With MS-B86bl, we obtain for a (0001)-oriented film of Ru<sub>4</sub>Co (approx. thickness: 11 Å, orientation: {111} (parent cubic basis), substitution: Cu for outermost Ru) (remark: doubtful) a work function of 4.67 eV.

With DFT-LDA, we obtain for the (11-20) surface of V2RhC in P63/mmc (5.7 Å film) a work function of 4.20 eV.

Calculations on the (110) facet of Ti<sub>2</sub>WRh in P4/mmm, no. 123 (film thickness 8.7 Å) with r²SCAN yield a work function of 4.47 eV.

Calculations on the (010) facet of La<sub>2</sub>CoMnO<sub>6</sub> in P2<sub>1</sub>/c, no. 14 (film thickness 5.4 Å) with GGA-PBEsol yield a work function of 4.68 eV.

Calculations on the (100) facet of ZrPd<sub>5</sub>Ag<sub>2</sub> in I4/mmm, no. 139 (film thickness 4.0 Å) with r²SCAN yield a work function of 4.59 eV.

With mBEEF, we obtain for the (110) surface of HfFePtAl in F-43m (10.9 Å film) a work function of 4.54 eV.

Calculations on the (100) surface of ScRhCoSi2 in I-4m2 (5.8 Å film) with r²SCAN yield a work function of 4.49 eV.

Calculations on the (11-20) facet of VHfNbC<sub>3</sub> in P3m1, no. 156 (film thickness 7.8 Å) with r2SCAN+rVV10+SOC yield a work function of 3.72 eV.

With r²SCAN, we obtain for the (110) facet of Ti<sub>3</sub>AlO in Cmcm, no. 63 (film thickness 5.8 Å) a work function of 3.56 eV.

Calculations on the (010) facet of BaPt<sub>2</sub>AsSb in P2<sub>1</sub>/m, no. 11 (film thickness 9.3 Å) with r²SCAN yield a work function of 3.73 eV.

Calculations on the (110) surface of Y3Au2Zn3 in Cmcm (8.1 Å film) with GGA-PBEsol yield a work function of 3.49 eV.

With vdW-DF2, we obtain for a (0001) film of FeCo4 (about 8 Å thick ({111} on the underlying cubic axes)) a work function of 4.81 eV.

With GGA-PBEsol, we obtain for the (100) facet of CaPd<sub>2</sub>GeSi in I4mm, no. 107 (film thickness 6.3 Å) a work function of 3.95 eV.

With r²SCAN, we obtain for the (010) facet of FePt<sub>3</sub>Ni<sub>4</sub> in Immm, no. 71 (film thickness 7.5 Å) a work function of 5.07 eV.

Calculations on the (001) surface of HfAuIn in Cmcm (8.4 Å film) with HSE (remark: doubtful) yield a work function of 3.86 eV.

With GGA-PBEsol, we obtain for the (110) facet of Nb<sub>2</sub>CN in Cmc2<sub>1</sub>, no. 36 (film thickness 12.4 Å) a work function of 3.03 eV.